Simulation summary

| crystal | case | theory | remark | smallest bonded Ti–Cl distance [Å] | largest bonded Ti–Cl distance [Å] | Ti–O bond length to the surface [Å] | perpendicular height above the outermost heavy atom of the adsorbate-free substrate [Å] |
|---|---|---|---|---|---|---|---|
| amorphous HfO2 with 6.7 OH per nm² | Ti atom (bonded to 4 Cl, and to O of the surface) of intact adsorbed TiCl4, coverage 0.84 per nm² | r2SCAN+rVV10 | one small patch, and a learned potential made the glass; a bond of the surface opens | 2.19 | 2.49 | 1.71 | 0.7 |
| a-Al2O3 (7.2 F/nm²) | Ti atom (bonded to 4 Cl, and to O of the surface) of intact adsorbed TiCl4, 0.90 nm⁻² coverage | r2SCAN+rVV10 | one small patch, and a learned potential made the glass; the surface is metastable, as it has a lower form; partly dissociated, with a bond stretched by over 18%; a bond of the surface opens | 2.17 | 2.66 | 1.73 | 0.4 |